{"formula": "tetragonal RuCuAl₃", "sg": "I4mm, no. 107", "xc": "GGA-PBEsol", "ΔHf [eV/atom]": -0.42}
{"formula": "cubic Fe₁₃Ge₃", "sg": "Pm-3m, no. 221", "case": "-1.5% uniaxial deformation along [111]", "xc": "HSE06", "calculated energy gap [eV]": 0.00}